4H-SiC(0001), with one H on each top Si atom, after adsorbing 6.1 HCl per nm² (surface area of 0.98 nm² per cell) was studied in r2SCAN+rVV10 (remark: a rebuilt layer, which a real surface needn't reach; on the hexagonally stacked one of this polytype's two terraces), where its ⟨q_Bader⟩, added H, CN_C = 1 equals 0.03 e and its mean H-C bond length for added H bonded to 1 C equals 1.093 Å.
Within rev-vdW-DF2, an adlayer of NH2 on Mo/Si-terminated tetragonal MoSi2(110) (1.25 nm² cell) (remark: not checked against measurements) is found to have an E_f per adsorbate at 0.8 nm⁻² (average, referenced to NH3(g) and H2(g)) of -0.89 eV, an E_f per adsorbate at 3.2 nm⁻² (average, referenced to NH3(g) and H2(g)) of -0.77 eV, an E_f per adsorbate at 5.6 nm⁻² (average, referenced to NH3(g) and H2(g)) of -0.64 eV, an E_f per adsorbate at 7.2 nm⁻² (average, referenced to NH3(g) and H2(g)) of -0.60 eV and an E_f per adsorbate at 8.8 nm⁻² (average, referenced to NH3(g) and H2(g)) of -0.54 eV.
CH3N(CH3)CHCH(CH3)O adsorbed on Si-terminated NiSi2(111) was studied in rev-vdW-DF2, where its shortest O–Si bond length between adsorbate and surface equals 1.67 Å, its shortest C–Si bond length between adsorbate and surface equals 2.05 Å, its longest C-C bond length in the adsorbate equals 1.57 Å, its internal C-O bond length of the adsorbate equals 1.44 Å and its r_max(C–N), adsorbate-internal bonds equals 1.45 Å.
The reaction Ga(OH)2* + F* → Ga vacancy + GaF(OH)2(g) at a top Ga atom (originally bonded to 3 F and 2 O) on fluorinated (010)-oriented beta-phase Ga2O3, fluorine areal density 11.6×10¹⁴ cm⁻² (surface area of 1.37 nm² per cell) was studied in HSE06-D3(BJ)//r2SCAN+rVV10 (remark: not checked against measurements; the surface is metastable, as it has a lower form), where its energy to desorb the etch product equals 4.93 eV.
an adlayer of CHC on Sc/Si-terminated ScSi(010) (axes c < a < b) (1.16 nm² cell) was studied in rev-vdW-DF2 (remark: the surface itself rearranges; at best metastable in rev-vdW-DF2; lies above a mixture of thinner and denser layers in rev-vdW-DF2), where its work function of the adsorbate-covered surface at 8.6 per nm² equals 3.73 eV and its mean net charge per adsorbate from Bader analysis, coverage 8.6 per nm² equals -1.42 e.
Ga substituting for In (Ga_In) in bixbyite indium oxide [Ia-3] (charge +1, spin 1/2, on the In site with 6 O at a mean 2.18 Å, about C1 symmetry, nucleus: In with 5 O at 2.09 to 2.19 Å, 2.54 Å from the atom with the most spin) was studied in HSE06 hybrid DFT, where its ¹¹⁵In nuclear quadrupole coupling constant equals -153 MHz, its EFG asymmetry parameter η equals 0.75, its net unpaired spin inside the atomic Voronoi polyhedron equals -0.007 electrons, its local s-channel spin population (PAW-sphere projection) equals -0.009 electrons, its site-projected net spin of p character (PAW sphere) equals -0.008 electrons and its d-orbital spin population in the atom's PAW sphere equals 0.007 electrons.
Within HSE06 on r2SCAN geometries, the coherent twin interface on the (111) plane in cubic boron arsenide (BAs) [F-43m] (rotational twin, 3% compressive strain normal to the plane, including the work against the corresponding constant stress) (remark: not checked against measurements) is found to have a planar fault energy of 40.8 mJ/m².
HfCp(NMe2)3 adsorbed on hydroxylated monoclinic ZrO2(-111), with 4.5 bridging OH per nm² (non-dissociative adsorption, θ = 0.75 nm⁻²) was studied in r2SCAN+rVV10 (remark: at best metastable, as a reacted form is lower in r2SCAN+rVV10), where its energy cost of deforming the surface to its adsorbed geometry equals 0.43 eV, its molecular deformation energy on adsorption equals 1.34 eV, its ΔE_int of the deformed adsorbate and slab equals -3.05 eV and its nonlocal dispersion contribution to the adsorption energy equals -0.93 eV.
The reaction OMe* → O* + CH3* (ligand's decomposition on a metal; following MeOH → OMe* + H) on bare Mo(110) (1.12 nm² cell) was studied in r2SCAN+rVV10 (remark: not checked against measurements), where its reaction energy equals -1.57 eV.
A surface Al atom (bonded to 3 O, and to C of the adsorbate; 0.3 Å above the adsorbate-free surface's top heavy atom) beside intact adsorbed benzene on clean α-Al2O3(0001) slab (surface coverage 0.73 nm⁻²) was studied in r2SCAN on r2SCAN+rVV10 geometries, where its Bader charge on Al in the ground state equals 2.45 e and its Q_Bader of Al (final state, incl. core-hole charge) equals 2.82 e.
Within RPBE//rev-vdW-DF2, SiHCl3 on Co(0001) (remark: the same calculation in rev-vdW-DF2 missed its lab check; some starts fell apart, so it may be short-lived) is found to have an adsorption energy (negative values indicate binding) of 0.34 eV and a formation energy E_f with respect to gaseous HCl, SiH4 and H2 of -1.81 eV.
Within TASK, a regular Si-Si bond with added H near the interface of nitrided SiO2 on Si(001) (1.2 Å from interface 1 on the Si side) (remark: one site in one model; a metastable level in HSE06; the defect moves or rebonds away from this site; the same calculation in HSE06 missed its lab check) is found to have an Et − Ev (+1/0), Si of 0.66 eV and an Et − Ev (0/-1), Si of 0.57 eV.